GaB3P2Sb2 [Cmm2], on the lattice of AlB3P2Sb2
functional: optPBE-vdW
computed band gap: 0.00 eV

Ru$_{10}$SiGe [No. 12]
functional: AM05
remark: doubtful: it includes the strain energy of another functional's geometry
energy of mixing from Ru5Si and Ru5Ge in the Cmmm structure: 1.517 meV/atom

KNa4CuO2Se [P4/mmm], +3% uniaxial strain along [001]
functional: LDA+U
mean electronic relative permittivity: 3.610
long-wavelength refractive index (mean over directions): 1.900

KMg$_{4}$As$_{3}$ [No. 123]
functional: AM05
volume: 25.7 Å³ per atom

InGa$_{3}$P$_{2}$As$_{2}$ [No. 156], at a pressure of 1 GPa
functional: RS-DDH
computed smallest direct gap: 1.268 eV

Sc3CuO [Pm-3m]
functional: HSE06
shear modulus (Hill average): 81.32 GPa
Young's modulus (Hill average): 195.3 GPa
elastic constant C11: 209.5 GPa
elastic constant C12: 58.57 GPa
elastic constant C44: 85.45 GPa
Poisson's ratio (Hill average): 0.201

HfTiWCu [No. 44]
functional: SOGGA
density of states within about 0.4 eV of the Fermi level: 0.732 states/eV per atom

Al$_{3}$PAsSb [No. 156]
functional: PBEsol
lowest optical phonon at the zone centre (negative if imaginary): 37.15 cm⁻¹

FrYSe$_{2}$ [No. 166], -1.6% [11$\bar{2}$0] uniaxial strain
functional: mBEEF
energy relative to the unstrained cell: 1.742 meV/atom
uniaxial stress, positive in tension: -0.919 GPa

TaRu2Ge [Fm-3m]
functional: r2SCAN+SOC
computed band gap: 0.00 eV

V$_{2}$Al [No. 69]
functional: HSE06
computed band gap: 0.00 eV

MgZn$_{5}$Te$_{6}$ [No. 156]
functional: PBEsol
remark: without LO-TO splitting
top optical phonon: 287 cm⁻¹